{"compound": "monoclinic Cu3Pd5Sn3", "space_group": "No. 8", "method": "DFT (LDA)", "remark": "doubtful: it includes the strain energy of another functional's geometry", "energy relative to the composition-weighted average of Pd8Sn3 and Cu8Sn3 in their C2/m forms [meV/atom]": -44.08}